Simulation summary

| compound | symmetry | case | method | remark | result |
|---|---|---|---|---|---|
| SrMg₅ | P6/mmm, No. 191 | - | SevenNet-l3i5 (machine-learned potential) | - | elastic constant C44 16.04 GPa; Poisson's ratio (Hill average) 0.299; longitudinal speed of sound in a polycrystal 4.789 km/s; transverse speed of sound in a polycrystal 2.564 km/s; elastic Debye temperature 280.9 K |
| CoAgAu₅ | R3m, No. 160 | - | SevenNet-0 (machine-learned potential) | - | elastic constant C44 12.24 GPa; Poisson's ratio (Hill average) 0.442; longitudinal speed of sound in a polycrystal 2.876 km/s; transverse speed of sound in a polycrystal 0.925 km/s; elastic Debye temperature 121.4 K |
| W₂AlC | P6₃/mmc, No. 194 | - | PET-MAD-S 1.6 (machine-learned potential) | - | elastic constant C44 120.4 GPa; Poisson's ratio (Hill average) 0.283; longitudinal speed of sound in a polycrystal 4.926 km/s; transverse speed of sound in a polycrystal 2.709 km/s; elastic Debye temperature 379.9 K |
| BeMn2Se2Te | P3m1 | - | MACE-MPA-0 (machine-learned potential) | not the ground state | elastic constant C44 14.33 GPa; Poisson's ratio (Hill average) 0.327; longitudinal speed of sound in a polycrystal 4.025 km/s; transverse speed of sound in a polycrystal 2.043 km/s; elastic Debye temperature 232.2 K |
| IrSn₂ | Fm-3m, No. 225 | - | GGA-PBEsol | - | elastic constant C44 33.87 GPa; Poisson's ratio (Hill average) 0.370; longitudinal speed of sound in a polycrystal 3.985 km/s; transverse speed of sound in a polycrystal 1.808 km/s; elastic Debye temperature 219.0 K |
| MgSnSeTe | P3m1, No. 156 | - | rVV10 | - | elastic constant C44 4.74 GPa; Poisson's ratio (Hill average) 0.358 |
| Y₂Ni₄AlSi₃ | P-4m2, No. 115 | - | PET-OMat-S (machine-learned potential) | - | elastic constant C44 77.43 GPa; Poisson's ratio (Hill average) 0.304; longitudinal speed of sound in a polycrystal 6.045 km/s; transverse speed of sound in a polycrystal 3.208 km/s; elastic Debye temperature 431.2 K |
| Sc₂Cu₂Al | P4/mbm, No. 127 | - | PET-MAD-S 1.6 (machine-learned potential) | - | elastic constant C44 41.89 GPa; Poisson's ratio (Hill average) 0.329; longitudinal speed of sound in a polycrystal 5.029 km/s; transverse speed of sound in a polycrystal 2.540 km/s; elastic Debye temperature 329.4 K |
| La2Ag3Al4Ge | P-4m2 | - | PET-OMat-S (machine-learned potential) | - | elastic constant C44 14.88 GPa; Poisson's ratio (Hill average) 0.369; longitudinal speed of sound in a polycrystal 4.139 km/s; transverse speed of sound in a polycrystal 1.885 km/s; elastic Debye temperature 228.0 K |
| LaZnGa₂Al₄ | P4/mmm, No. 123 | - | MACE-MPA-0 (machine-learned potential) | - | elastic constant C44 46.74 GPa; Poisson's ratio (Hill average) 0.269; longitudinal speed of sound in a polycrystal 4.956 km/s; transverse speed of sound in a polycrystal 2.787 km/s; elastic Debye temperature 344.5 K |
| WAu₈ | I4/mmm, No. 139 | - | MACE-MPA-0 (machine-learned potential) | doubtful: it relaxed to a cell whose proportions differ from the given one's by over 8% | elastic constant C44 41.47 GPa; Poisson's ratio (Hill average) 0.410; longitudinal speed of sound in a polycrystal 3.120 km/s; transverse speed of sound in a polycrystal 1.217 km/s; elastic Debye temperature 157.4 K |
| NbSiC₂ | P3m1, No. 156 | - | SevenNet-l3i5 (machine-learned potential) | - | elastic constant C44 38.52 GPa; Poisson's ratio (Hill average) 0.349; longitudinal speed of sound in a polycrystal 7.394 km/s; transverse speed of sound in a polycrystal 3.561 km/s; elastic Debye temperature 514.3 K |
| beta-TeO₃ | - | - | SG4 | - | elastic constant C44 164.9 GPa; Poisson's ratio (Hill average) 0.113; longitudinal speed of sound in a polycrystal 6.104 km/s; transverse speed of sound in a polycrystal 4.032 km/s; elastic Debye temperature 578.8 K |
| Pb3S2Te | P63mc | - | SevenNet-0 (machine-learned potential) | doubtful: the cell is unstable against strain in DFT | elastic constant C44 5.70 GPa; Poisson's ratio (Hill average) 0.459 |
| YLuK₂F₈ | P4/mmm, No. 123 | - | SevenNet-0 (machine-learned potential) | - | elastic constant C44 22.52 GPa; Poisson's ratio (Hill average) 0.275; longitudinal speed of sound in a polycrystal 4.971 km/s; transverse speed of sound in a polycrystal 2.771 km/s; elastic Debye temperature 370.1 K |
| Nb₄Pd₃ | P6/mmm, No. 191 | - | PET-MAD-S 1.6 (machine-learned potential) | - | elastic constant C44 71.99 GPa; Poisson's ratio (Hill average) 0.310; longitudinal speed of sound in a polycrystal 5.537 km/s; transverse speed of sound in a polycrystal 2.906 km/s; elastic Debye temperature 378.7 K |
| vacancy-ordered double perovskite Rb₂SeBr₆ | Fm-3m, No. 225 | - | HSE | - | elastic constant C44 6.71 GPa; Poisson's ratio (Hill average) 0.267; longitudinal speed of sound in a polycrystal 2.131 km/s; transverse speed of sound in a polycrystal 1.202 km/s; elastic Debye temperature 122.3 K |
| Ag5Cu2 | I4/mmm | - | MACE-MPA-0 (machine-learned potential) | - | elastic constant C44 47.11 GPa; Poisson's ratio (Hill average) 0.357; longitudinal speed of sound in a polycrystal 3.643 km/s; transverse speed of sound in a polycrystal 1.719 km/s; elastic Debye temperature 227.0 K |
| Hf₄SnC₃ | P6₃/mmc, No. 194 | - | PET-OMAD-S (machine-learned potential) | - | elastic constant C44 112.3 GPa; Poisson's ratio (Hill average) 0.231; longitudinal speed of sound in a polycrystal 5.037 km/s; transverse speed of sound in a polycrystal 2.979 km/s; elastic Debye temperature 401.4 K |
| Y₃CoAg₂ | P4/mmm, No. 123 | - | MACE-MPA-0 (machine-learned potential) | - | elastic constant C44 30.13 GPa; Poisson's ratio (Hill average) 0.305; longitudinal speed of sound in a polycrystal 4.072 km/s; transverse speed of sound in a polycrystal 2.157 km/s; elastic Debye temperature 253.9 K |
| NbCu₂Al | P6₃/mmc, No. 194 | - | PET-OMat-S (machine-learned potential) | - | elastic constant C44 63.73 GPa; Poisson's ratio (Hill average) 0.321; longitudinal speed of sound in a polycrystal 5.676 km/s; transverse speed of sound in a polycrystal 2.917 km/s; elastic Debye temperature 398.9 K |
| TaTi2O6 | P-31m | P-31m order with 33% unlike pairs | MACE-MPA-0 (machine-learned potential) | - | elastic constant C44 45.91 GPa; highest zone-centre vibration of the computed cell 647.5 cm⁻¹; energy relative to the P-31m order with 67% unlike pairs 53.94 meV/atom; Poisson's ratio (Hill average) 0.303; longitudinal speed of sound in a polycrystal 5.781 km/s; transverse speed of sound in a polycrystal 3.072 km/s |
| Zn₂Hg₂SeTe₃ | P3m1, No. 156 | - | MACE-MPA-0 (machine-learned potential) | - | elastic constant C44 14.37 GPa; Poisson's ratio (Hill average) 0.324; longitudinal speed of sound in a polycrystal 3.111 km/s; transverse speed of sound in a polycrystal 1.588 km/s; elastic Debye temperature 167.1 K |
| Y₂AuZn | Fm-3m, No. 225 | - | BLYP | - | elastic constant C44 31.67 GPa; Poisson's ratio (Hill average) 0.339; longitudinal speed of sound in a polycrystal 3.635 km/s; transverse speed of sound in a polycrystal 1.792 km/s; elastic Debye temperature 208.2 K |
| La2CoCuO6 | R-3 | - | PET-OMat-S (machine-learned potential) | - | elastic constant C44 57.20 GPa; Poisson's ratio (Hill average) 0.323; longitudinal speed of sound in a polycrystal 5.602 km/s; transverse speed of sound in a polycrystal 2.862 km/s; elastic Debye temperature 420.3 K |
| Ta₃WS₆ | R3, No. 146 | - | PET-OMAD-S (machine-learned potential) | - | elastic constant C44 134.3 GPa; Poisson's ratio (Hill average) 0.271; longitudinal speed of sound in a polycrystal 5.373 km/s; transverse speed of sound in a polycrystal 3.012 km/s; elastic Debye temperature 388.2 K |
| CrSeO6 | P4/mmm | - | CHGNet 0.3.0 (machine-learned potential) | - | elastic constant C44 33.15 GPa; Poisson's ratio (Hill average) 0.238; longitudinal speed of sound in a polycrystal 7.046 km/s; transverse speed of sound in a polycrystal 4.131 km/s; elastic Debye temperature 591.5 K |
| TaSi₇C₈ | P3m1, No. 156 | - | PET-OMat-S (machine-learned potential) | - | elastic constant C44 71.30 GPa; Poisson's ratio (Hill average) 0.249; longitudinal speed of sound in a polycrystal 9.050 km/s; transverse speed of sound in a polycrystal 5.232 km/s; elastic Debye temperature 778.6 K |
| Fe₃CuO | Pm-3m, No. 221 | - | r²SCAN | - | elastic constant C44 43.97 GPa; largest spin moment on one atom 2.608 μB; Poisson's ratio (Hill average) 0.289; longitudinal speed of sound in a polycrystal 5.128 km/s; transverse speed of sound in a polycrystal 2.793 km/s; elastic Debye temperature 415.9 K |
| As2S2Se | R3m | - | PET-OMAD-S+D3(BJ) (machine-learned potential) | - | elastic constant C44 33.30 GPa; Poisson's ratio (Hill average) 0.270 |
| Cs2ScAlF4Cl4 | I4/mmm | - | PET-MAD-S 1.6 (machine-learned potential) | - | elastic constant C44 23.94 GPa; Poisson's ratio (Hill average) 0.258; longitudinal speed of sound in a polycrystal 5.026 km/s; transverse speed of sound in a polycrystal 2.871 km/s; elastic Debye temperature 336.5 K |
| CaIrFeP2 | I-4m2 | - | MACE-MPA-0 (machine-learned potential) | - | elastic constant C44 55.64 GPa; Poisson's ratio (Hill average) 0.217; longitudinal speed of sound in a polycrystal 4.676 km/s; transverse speed of sound in a polycrystal 2.812 km/s; elastic Debye temperature 372.6 K |